At the r2SCAN level, rhodium (Rh) (Fm-3m) (shear plane (111), shear direction [11-2], constant isotropic confining pressure 8 GPa, all other stresses relaxed, stress and strain zeroed after pressurization) shows a strain enthalpy at 17.5% shear strain of 140.0 meV/atom. At the r2SCAN level, molybdenum (Mo) (Im-3m) (sheared along [-1-11] on (112) with all other stress components relaxed to a constant 2 GPa hydrostatic tension, stress and strain in excess of their hydrostatic values) shows a strain enthalpy at 1.4% shear strain of 1.3 meV/atom, a strain enthalpy at 3.5% shear strain of 8.1 meV/atom, a strain enthalpy at 7% shear strain of 32.3 meV/atom, a strain enthalpy at 10.5% shear strain of 71.0 meV/atom, a strain enthalpy at 14% shear strain of 121.1 meV/atom and a strain enthalpy at 15.8% shear strain of 149.0 meV/atom. At the r2SCAN level, gallium nitride (GaN) (P6_3mc) (wurtzite, [2-1-10] tension under constant 2 GPa hydrostatic tensile stress, other stress components relaxed, stress and strain relative to the hydrostatic state) shows an enthalpy change ΔH at a tensile strain of 30% of 534.2 meV/atom. According to r2SCAN, aluminum nitride (AlN) (P6_3mc) (wurtzite-type, uniaxial tension along [0001] superimposed on a constant 8 GPa hydrostatic pressure, other stresses relaxed, stress and strain excluding the hydrostatic preload) has an enthalpy change ΔH at a tensile strain of 1% of 1.1 meV/atom, an enthalpy change ΔH at a tensile strain of 2.5% of 7.0 meV/atom, an enthalpy change ΔH at a tensile strain of 5% of 28.8 meV/atom, an enthalpy change ΔH at a tensile strain of 7.5% of 65.4 meV/atom, an enthalpy change ΔH at a tensile strain of 10% of 115.9 meV/atom and an enthalpy change ΔH at a tensile strain of 12.5% of 178.7 meV/atom. According to r2SCAN, Al (Fm-3m) (under a constant hydrostatic tension of 2 GPa, in tension along [100], other stresses relaxed, stress and strain counted from the hydrostatic state) (remark: past the first instability in r2SCAN) has an enthalpy change ΔH at a tensile strain of 35% of 314.4 meV/atom. At the r2SCAN level, ruthenium (Ru) (P6_3/mmc) (sheared along [1-100] on (0001) with all other stress components relaxed to a constant 2 GPa hydrostatic tension, stress and strain in excess of their hydrostatic values) shows a strain enthalpy at 17.5% shear strain of 175.5 meV/atom. At the r2SCAN level, NiAl (Pm-3m) (under a constant hydrostatic pressure of 4 GPa, in tension along [100], other stresses relaxed, stress and strain counted from the hydrostatic state) (remark: past the first instability in r2SCAN) shows an enthalpy change ΔH at a tensile strain of 70% of 1117.5 meV/atom. According to r2SCAN, ruthenium aluminide (RuAl) (Pm-3m) (uniaxial tension along [111] superimposed on a constant hydrostatic pressure of 8 GPa, other stress components relaxed, stress and strain relative to the hydrostatic state) (remark: run without spin, though a magnetic state lies lower at the highest stress; past the first instability in r2SCAN) has an enthalpy change ΔH at a tensile strain of 30% of 507.7 meV/atom. At the r2SCAN level, TiN (Fm-3m) (under a constant hydrostatic tension of 2 GPa, in tension along [111], other stresses relaxed, stress and strain counted from the hydrostatic state) (remark: past the first instability in r2SCAN) shows an enthalpy change ΔH at a tensile strain of 30% of 949.2 meV/atom, an enthalpy change ΔH at a tensile strain of 32.5% of 1087.9 meV/atom, an enthalpy change ΔH at a tensile strain of 35% of 1231.3 meV/atom, an enthalpy change ΔH at a tensile strain of 37.5% of 1378.3 meV/atom, an enthalpy change ΔH at a tensile strain of 40% of 1527.9 meV/atom and an enthalpy change ΔH at a tensile strain of 42.5% of 1678.7 meV/atom. According to r2SCAN, tantalum (Ta) (Im-3m) (uniaxial tension along [100] superimposed on a constant hydrostatic pressure of 4 GPa, other stress components relaxed, stress and strain relative to the hydrostatic state) has an enthalpy change ΔH at a tensile strain of 15% of 138.5 meV/atom, an enthalpy change ΔH at a tensile strain of 16.5% of 159.9 meV/atom, an enthalpy change ΔH at a tensile strain of 17.5% of 174.9 meV/atom, an enthalpy change ΔH at a tensile strain of 18.1% of 183.6 meV/atom, an enthalpy change ΔH at a tensile strain of 18.8% of 192.2 meV/atom and an enthalpy change ΔH at a tensile strain of 20% of 208.4 meV/atom. According to r2SCAN, Ir (Fm-3m) (under a constant hydrostatic pressure of 8 GPa, in tension along [100], other stresses relaxed, stress and strain counted from the hydrostatic state) has an enthalpy change ΔH at a tensile strain of 1% of 2.3 meV/atom, an enthalpy change ΔH at a tensile strain of 2.5% of 14.0 meV/atom, an enthalpy change ΔH at a tensile strain of 5% of 54.0 meV/atom, an enthalpy change ΔH at a tensile strain of 7.5% of 116.0 meV/atom and an enthalpy change ΔH at a tensile strain of 10% of 196.2 meV/atom. According to r2SCAN, tungsten (W) (Im-3m) (uniaxial tension along [111] superimposed on a constant hydrostatic pressure of 4 GPa, other stress components relaxed, stress and strain relative to the hydrostatic state) has an enthalpy change ΔH at a tensile strain of 30% of 845.5 meV/atom. According to r2SCAN, InP (F-43m) (under a constant hydrostatic tension of 2 GPa, in shear on (111) along [11-2], other stresses relaxed, stress and strain counted from the hydrostatic state) has a strain enthalpy at 21% shear strain of 79.7 meV/atom, a strain enthalpy at 24.5% shear strain of 104.4 meV/atom, a strain enthalpy at 28% shear strain of 131.0 meV/atom, a strain enthalpy at 31.5% shear strain of 159.3 meV/atom, a strain enthalpy at 35% shear strain of 188.9 meV/atom and a strain enthalpy at 38.5% shear strain of 219.5 meV/atom. At the r2SCAN level, cobalt disilicide (CoSi2) (Fm-3m) (CaF2 structure, [111] tensile test at a constant negative hydrostatic pressure of magnitude 2 GPa, other stresses relaxed, stress and strain zeroed at that pressure) shows an enthalpy change ΔH at a tensile strain of 1% of 0.9 meV/atom, an enthalpy change ΔH at a tensile strain of 2.5% of 5.7 meV/atom, an enthalpy change ΔH at a tensile strain of 5% of 21.5 meV/atom, an enthalpy change ΔH at a tensile strain of 7.5% of 43.6 meV/atom and an enthalpy change ΔH at a tensile strain of 8.8% of 55.5 meV/atom.